Computed values

Compound, Space group, System, Functional, Remark, Result
Sr2Pt3LiSb4, P-4m2, -, vdW-DF-C09, -, density of states within about 0.2 eV of the Fermi level 0.362 states/eV per atom
Pd2NiSi4, C2/m, -, mTASK, -, density of states within about 0.2 eV of the Fermi level 0.295 states/eV per atom
CrMnPt6, P4/mmm, ε_biax = +2% in the (110) plane, DFT (LDA), -, density of states within about 0.2 eV of the Fermi level 1.236 states/eV per atom; spin polarisation near the Fermi level 51.58 %; largest spin moment on one atom 3.704 μB
Eu2AgAuAs2, P-6m2, -, DFT-PBEsol, -, density of states within about 0.2 eV of the Fermi level 1.369 states/eV per atom; spin polarisation near the Fermi level 97.41 %; largest spin moment on one atom 6.575 μB
Ca3Ag2Ga, P4/mmm, "ε_biax = +2% in the (100) plane, all other strains zero", DFT-HSE06, -, "density of states within about 0.2 eV of the Fermi level 0.565 states/eV per atom; energy relative to the unstrained cell 5.323 meV/atom; mean in-plane stress, positive in tension 1.603 GPa"
BaCu2Si, P6_3/mmc, -, DFT-r2SCAN, -, density of states within about 0.2 eV of the Fermi level 0.378 states/eV per atom
Zn2Gd, Fd-3m, [110] axis strained uniaxially by +2%, DFT (LDA), -, density of states within about 0.2 eV of the Fermi level 0.686 states/eV per atom; largest spin moment on one atom 6.896 μB
V3Ru2, P4/mmm, ε_biax = +1% in the (110) plane, DFT-PBEsol, -, "density of states within about 0.2 eV of the Fermi level 1.159 states/eV per atom; mean in-plane stress, positive in tension 3.915 GPa"
theta-TaN, -, ε_biax = -3.6% in the (10-10) plane, vdW-DF3-opt2, -, "density of states within about 0.2 eV of the Fermi level 0.048 states/eV per atom; energy relative to the unstrained cell 75.86 meV/atom; mean in-plane stress, positive in tension -33.11 GPa"
Zr6Ge2N, P-31m, "+2% biaxial strain in the (11-20) plane, other dimensions held", r2SCAN+SOC, -, density of states within about 0.2 eV of the Fermi level 0.819 states/eV per atom
MnNi7, Fm-3m, 16 GPa, DFT-HSE06, -, density of states within about 0.2 eV of the Fermi level 0.376 states/eV per atom; spin polarisation near the Fermi level -40.45 %; largest spin moment on one atom 3.806 μB
Co2PtCu4, Imm2, -, DFT-HSE06, -, density of states within about 0.2 eV of the Fermi level 0.305 states/eV per atom; spin polarisation near the Fermi level -35.71 %; largest spin moment on one atom 2.339 μB
Hf5WCo4, P4/mmm, -, DFT-r2SCAN, -, density of states within about 0.2 eV of the Fermi level 0.551 states/eV per atom; spin polarisation near the Fermi level 33.15 %; largest spin moment on one atom 1.405 μB
HgSiSe, P3m1, 1 GPa, WC, -, density of states within about 0.2 eV of the Fermi level 0.287 states/eV per atom; mean Fermi velocity 7.281 10⁵ m/s
HfIrSi5, P4/mmm, -, DFT-HSE06, -, density of states within about 0.2 eV of the Fermi level 0.396 states/eV per atom
Ba3CaLa2N4, Pm, at 4.5 GPa, DFT-PBEsol, -, density of states within about 0.2 eV of the Fermi level 0.332 states/eV per atom
Ni5SnS2, I4/mmm, in the Ni5GeS2 lattice, r2SCAN+rVV10, -, density of states within about 0.2 eV of the Fermi level 0.546 states/eV per atom
Zr5Ge, P-62m, -, HISS, -, density of states within about 0.2 eV of the Fermi level 0.680 states/eV per atom
Y2Pt6B, Fm-3m, on the lattice of Sc2Pt6B, DFT-r2SCAN, -, density of states within about 0.2 eV of the Fermi level 0.618 states/eV per atom; elastic constant C11 301.5 GPa; elastic constant C12 250.3 GPa; elastic constant C44 -84.26 GPa
AuZn2Pb, P4/mmm, in the AuZn2Ga lattice, SCAN, -, density of states within about 0.2 eV of the Fermi level 0.273 states/eV per atom; mean Fermi velocity 11.11 10⁵ m/s
ordered Ta3Te1.5S0.5, Amm2, -, vdW-DF, doubtful, density of states within about 0.2 eV of the Fermi level 0.616 states/eV per atom
La2Al2Pb3Ge, P3m1, [11-20] axis strained uniaxially by -0.8%, WC, -, density of states within about 0.2 eV of the Fermi level 0.538 states/eV per atom
ScPt5Sb, P4/mmm, +3.6% uniaxial strain along [100], OFR2, -, "density of states within about 0.2 eV of the Fermi level 0.159 states/eV per atom; energy relative to the unstrained cell 10.96 meV/atom; uniaxial stress, positive in tension 5.848 GPa"
BiGaSe2Te, R3m, 8 GPa, DFT (LDA), -, density of states within about 0.2 eV of the Fermi level 0.225 states/eV per atom